Calculated properties

clean Pt(111), one impact of a neutral 14.3 eV Xe atom, projectile launched 45° from the normal, aimed to miss one top-layer platinum atom by 0.89 Å and another by 1.11 Å, 0 K substrate, taken when the projectile feels the strongest force / r2SCAN+rVV10 on r2SCAN geometries (remark: not checked against measurements; one trajectory, not a mean) / potential energy with respect to the substrate at rest and the projectile at infinite separation: 6.45 eV
a free-standing (111) film of 8 cation layers cut from polar orthorhombic (Pca21) Hf0.5Zr0.5O2, polar axis c, Hf and Zr in alternate planes, with 1 × (OH⁻ added on the positive face and H⁺ added on the negative face) per 45 Å² cell / r2SCAN on r2SCAN+rVV10 geometries (remark: not checked against measurements) / surface energy per unit area (mean of both faces, relative to the crystal and free H2O at 0 K): 1.01 J/m2 / excess energy over the bulk monoclinic (P21/c) polymorph and free H2O molecules at 0 K: 234.2 meV per cation / relative energy of the parent bulk polymorph, referenced to bulk monoclinic P21/c: 54.6 meV per cation / H2O uptake energy of the bare film, normalised to the number of charge pairs placed on its faces (negative if favourable): -2.750 eV